First-principles data

Q: What does N12 give for Ga5P4Sb [Cm]?
A: The computed band gap is 0.93 eV.

Task: estimate the PBEsol+DMFT result for FePtNi<sub>10</sub> [C2/m] (uniaxially strained by -1.6% along [010]).
Answer: largest lasting moment of a d shell in the paramagnet 2.764 μB and largest instantaneous moment of a d shell 2.929 μB

Q: What does B1WC give for TaRhSn [F-43m]?
A: The volume is 19.0 Å³/atom.

Task: estimate the r²SCAN result for Ga<sub>2</sub>Al<sub>3</sub>As<sub>5</sub> [Cm] (uniaxially strained by -1.6% along [100]).
Answer: volume 22.6 Å³/atom

Task: estimate the r²SCAN result for GaAl4N5 [Imm2].
Answer: static permittivity 8.3

Task: estimate the rev-vdW-DF2 result for NaLaHf<sub>2</sub>O<sub>6</sub> [R3].
Answer: volume 13.3 Å³/atom

Task: estimate the HSE result for CrNiO3 [R-3].
Answer: energy of formation -1.72 eV/atom

Task: estimate the GGA-PBEsol result for layered perovskite rubidium tetrafluoromanganate(II) (remark: not the ground state).
Answer: largest spin moment on one atom 4.327 μB